Computed values

1. the reaction SiCl2* → SiCl* + Cl* on Si-terminated NiSi2(111): optB88-vdW//rev-vdW-DF2 (remark: not checked against measurements) reaction energy with each species adsorbed separately -0.19 eV
2. (10-10) surface of AlN with one NH2 bonded to each outermost aluminum atom and one H to each outermost nitrogen atom, etch step *Al + *NH2 + HF(g) → *Al-F + NH3(g) (HF turning NH2 into NH3), 0.93 nm² cell: rev-vdW-DF2//r2SCAN+rVV10 (remark: not checked against measurements) ΣE(isolated products) − ΣE(isolated reactants) -1.37 eV, reaction energy from separated reactants to adsorbed products -1.72 eV, desorption energy of the gas-phase product 0.35 eV
3. non-crystalline MgSiO3, reaction Si-O + H2O → Si-OH + H-O of one molecule with one Si-O bond, at one 1.61 Å bond picked as typical, with the attacked Si bonded to 4 O, and the leaving O to 1 Si and 3 Mg at angles of 82°, 99° and 113° to the bond: r2SCAN on r2SCAN+rVV10 geometries (remark: the same calculation in r2SCAN+rVV10 missed its lab check on reaction energies; a learned potential made the glass; other bonds change too; the search is unsure in glasses with a metal; the attacked bond doesn't fully break) ΔE_rxn (vs. free molecule + empty glass, negative = favourable) 1.15 eV
4. bare Mo(110), reaction MoCl5 → MoCl4* + Cl* at a full inhibitor layer of hexafluoroacetylacetone (enol) (bound by Hhfac → C5HO2F6* + ½ H2; 2.6 per nm²), 1.54 nm² cell: r2SCAN+rVV10 (remark: not checked against measurements) energy of the adsorbed products relative to the separated reactants -1.34 eV
5. hydrogenated amorphous silicon carbonitride (a-SiCN:H, 21 at.% H, Si46N32C26H28 cell), reaction Si-H + H2O → Si-OH + H2 of one molecule with one Si-H bond, at one 1.48 Å bond picked as typical, with the attacked Si bonded to 1 H, 1 N and 2 C, and the leaving H to 1 Si: PBE0-D3(BJ) on r2SCAN+rVV10 geometries (remark: the same calculation in r2SCAN+rVV10 missed its lab check on reaction energies; the glass is a bond-switching model; this glass's gap and easiest reactions may be those of defects) net reaction energy (zero at infinitely separated molecule and glass, byproduct evolved as free gas, exothermic negative) -0.70 eV
6. CH3OH* → CH3* + OH* on Ni-terminated δ-Ni2Si(100) (lattice parameters b < a < c): rev-vdW-DF2 (remark: not checked against measurements) reaction energy with each species adsorbed separately -0.72 eV
7. the reaction CCO* → C2* + O* on Ru(0001): optB88-vdW//rev-vdW-DF2 (remark: not checked against measurements) reaction energy with each species adsorbed separately -0.06 eV
8. CH4* decomposition into CH3* and H* on rhodium (111) precovered with 6.0 CH3 nm⁻², 1.01 nm² cell: rev-vdW-DF2 (remark: not checked against measurements; the search may have missed a lower arrangement of the layer) reaction energy with each species adsorbed separately 0.19 eV
9. cyclo[CH(SiH3)CHCHCHCH]* → Cp(ads) + SiH3* on the Co/Si-terminated (110) surface of CoSi2: rev-vdW-DF2 (remark: not checked against measurements) reaction energy with each species adsorbed separately -0.71 eV
10. the reaction AlH2I* → AlH2* + I* on Al-terminated Al3Ta(110): RPBE//rev-vdW-DF2 (remark: this method puts whole depositions too far uphill) reaction energy with each species adsorbed separately 0.43 eV
11. methyl-terminated amorphous SiO2 with residual OH (2.8 Si-CH3 and 1.4 OH per nm²), a model of SiOCH, reaction O-H* + MoOCl4 → O-MoCl4(OH)*, 1.45 nm² cell: HSE06-D3(BJ)//r2SCAN+rVV10 (remark: not checked against measurements; one patch of a glass that a learned potential made; the slab may have a lower form) energy of the adsorbed products relative to the separated reactants 0.05 eV
12. the reaction Al(N(CH3)2)(dmap)* → Al(dmap)* + N(CH3)2* on Al-terminated θ-CuAl2(001), dmap: 1-dimethylamino-2-propoxide: r2SCAN+rVV10//rev-vdW-DF2 (remark: this method puts whole depositions too far uphill) reaction energy with each species adsorbed separately 0.13 eV
13. bare Cu(111) surface, reaction Hf(MeCp)2Me(OMe) → Hf(MeCp)2(OMe)* + Me* (Hf(MeCp)2Me(OMe) = methoxo(methyl)bis(methylcyclopentadienyl)hafnium) at a full inhibitor layer of ethanol (bound by EtOH → C2H5O* + ½ H2; 4.7 per nm²), 1.48 nm² cell: optB88-vdW//r2SCAN+rVV10 (remark: not checked against measurements; a product has no bond to the surface, and might desorb; the inhibitors move aside, over an unknown barrier) energy of the adsorbed products relative to the separated reactants 0.68 eV
14. bare TiN(100) surface, reaction [CH3O]* + Mo(NtBu)2(NMe2)2 → NMe2* + [CH3O]Mo(NtBu)2(NMe2) (Mo(NtBu)2(NMe2)2 = bis(tert-butylimido)bis(dimethylamido)molybdenum) at a full inhibitor layer of trimethoxy(propyl)silane (bound by Si(nPr)(OMe)3 → SiC5H13O2* + CH3O*; 1.7 per nm²), less one molecule per cell,, 1.78 nm² cell: r2SCAN+rVV10 (remark: not checked against measurements; the separated products may be too high) ΔE_r for non-interacting reactants going to non-interacting products 0.40 eV
15. H loss from cyclic CCHCHCHCHCH* to cyclic CCCHCHCHCH* and adsorbed H on Al-terminated Al3Ti(110): optB88-vdW//rev-vdW-DF2 (remark: not checked against measurements) reaction energy with each species adsorbed separately 0.24 eV
16. (111) surface of germanium with every outermost atom terminated by a single hydrogen atom, etch step (*Ge)3GeF + F2(g) → (*Ge)2GeF2 + *GeF (F2 breaking the Ge-Ge back bond), 1.25 nm² cell: r2SCAN+rVV10 (remark: not checked against measurements) E_rxn (product minus isolated reactants) -5.72 eV